Simulation summary

potassium rubidium tin oxide KRbSn2O3 in R-3m | DFT (LDA) | formation energy: -1.6 eV per atom
Ge7C in P-43m | DFT-PBE | formation energy: 0.3 eV per atom
TaNbN2 in P-6 | RPBE (remark: doubtful: it includes the strain energy of another functional's geometry) | formation energy: -1.0 eV per atom
hafnium tantalum carbide Hf2TaC3 in C2/m, C2/m chemical order, 50% hetero-pairs | DFT-r2SCAN | formation energy: -1.1 eV per atom
neodymium cobalt boride NdCoB2 in Pmn2_1 | PET-OMat-S (machine-learned potential) | formation energy: -0.2 eV per atom
strontium calcium fluoride SrCaF4 in Fd-3m | PET-MAD-S 1.6 (machine-learned potential) | formation energy: -4.3 eV per atom
ZrSi3O8 in C222 | DFT-PBE | formation energy: -2.6 eV per atom
BaSrPb2O6 in P4/mmm | DFT-r2SCAN (remark: doubtful: it includes the strain energy of another functional's geometry) | formation energy: -1.9 eV per atom
tin bismuth telluride SnBi2Te4 in I-4m2 | AM05 | formation energy: -0.1 eV per atom; vs experimental value: SnBi2Te4 (R-3m): formation enthalpy = -170.5 kJ/mol, or -0.2524 eV/atom (298 K, EMF)
CuInAsCl in I212121 | PET-MAD-S 1.6 (machine-learned potential) | formation energy: -0.4 eV per atom
hafnium germanide Hf3Ge2 in P4/mbm | DFT-r2SCAN | formation energy: -0.8 eV per atom
GeSc2SeTe3 in Imm2 | AM05 (remark: doubtful: it includes the strain energy of another functional's geometry) | formation energy: -0.9 eV per atom
CuGaS2 (copper gallium sulfide) in P6_3/mmc | DFT (LDA) | formation energy: -0.5 eV per atom
scandium indium nitride Sc3InN4 in C2/m | SevenNet-l3i5 (machine-learned potential) | formation energy: -1.4 eV per atom
Fe-Co-Ni compound Fe5Co3Ni2 in Cmmm | SevenNet-l3i5 (machine-learned potential) | formation energy: -0.1 eV per atom
Mg6S4SeTe in P3m1 | DFT-PBE | formation energy: -1.3 eV per atom